A full inhibitor layer of dichlorodimethylsilane (bound by SiMe2Cl2 + H* → SiC2H6Cl* + HCl) on a-HfO<sub>2</sub> with an OH site density of 6.7 sites/nm² (1.19 nm² cell, 3.3 molecules per nm²) was studied in ωB97M-V//r²SCAN+rVV10 (remark: r2SCAN+rVV10 missed its lab check on layers' densities and losses; one patch of a glass that a learned potential made), where its reaction energy per molecule, averaged over the layer equals -0.47 eV.